DFT results

Crystal; Symmetry; Theory; Wavelength (dip in reflectance) [nm]; Reflectance (dip in reflectance) [%]
Hf3IrAl3Ge2; #189; r2SCAN; 460; 44
HfZrAu; #123; r2SCAN; 500; 51
V6IrAl; #200; r2SCAN; 400; 56
MgNiGe2; P4/nmm; r2SCAN; 650; 52
CaRh2Sn2; I4/mmm; r2SCAN; 500; 42
PaHCl2; #194; r2SCAN+rVV10; 560; 5
LaRuRhAs2; #119; r2SCAN; 560; 47
BaCaPd2P2; P-3m1; r2SCAN; 510; 31
Sr6MgZn5; #65; r2SCAN; 690; 57
Ag4SbSe; P4/mmm; r2SCAN; 420; 32
Y3GeTe2; #12; r2SCAN+rVV10; 410; 29
Sc5W2C7; #65; r2SCAN; 670; 39